DFT results

r²SCAN run on Fe3NiPt2 [C2/m] finished: log moment slope with log volume = 0.45, hydrostatic bulk modulus = 203 GPa
r²SCAN run on ScTiAl2 [P4/mmm] finished: log moment slope with log volume = 11.2, hydrostatic bulk modulus = 95.0 GPa
r²SCAN run on Ti3Co2Si3 [Cmcm] finished: log moment slope with log volume = 9.21, hydrostatic bulk modulus = 171 GPa
r²SCAN run on Zr2TiIn [P4/mmm] finished: log moment slope with log volume = 2.12, hydrostatic bulk modulus = 93.9 GPa